{"formula": "K₂BaMo₂O₈", "sg": "R3̄m", "xc": "r²SCAN", "incompressibility [GPa]": 40}
{"formula": "LaAlGe", "sg": "I41md", "xc": "r²SCAN", "ΔHf [eV/atom]": -0.80}
{"formula": "Sr₂Ni₃IrAs₄", "sg": "P4̄m2", "xc": "r²SCAN", "worst-axis ρ0λ [×10⁻¹⁶ Ω m²]": 43.4}
{"formula": "EuTa6O16", "sg": "Amm2", "xc": "r²SCAN", "occupation n_5d per Eu atom": 0.8, "occupied Eu 5d band centre relative to EF [eV]": -6.13, "occupation n_4f per Eu atom": 6.8, "occupied Eu 4f band centre relative to EF [eV]": -0.14, "occupation n_5d per Ta atom": 2.3, "occupied Ta 5d band centre relative to EF [eV]": -7.07}
{"formula": "Tl₄NpS₄", "sg": "C2/m", "xc": "r2SCAN+rVV10", "NN Np–S separation [Å]": 2.67, "NN Tl–S separation [Å]": 2.89}
{"formula": "Np₂Ni₂In", "sg": "P4/mbm", "xc": "r²SCAN", "largest local spin moment inside an integration sphere [Bohr magnetons]": 3.41, "E(best non-AM order) − E(best AM order) [meV per magnetic atom]": -119}
{"formula": "CuAl2O4", "sg": "I41/amd", "xc": "r2SCAN+U", "occupation n_3d per Cu atom": 9.1, "occupied Cu 3d band centre relative to the VBM [eV]": -3.40, "occupation n_3p per Al atom": 0.7, "occupied Al 3p band centre relative to the VBM [eV]": -4.13, "occupation n_2p per O atom": 5.2, "occupied O 2p band centre relative to the VBM [eV]": -3.17}
{"formula": "TlSmW₂O₈", "sg": "C2/c", "xc": "r2SCAN shifted to the HSE06 gap", "n (λ = 589 nm, E at 65° to a)": 2.25, "n at 589 nm along the indicatrix axis 24° from the crystallographic c axis": 2.27, "refractive index along the b axis at 589 nm": 2.32}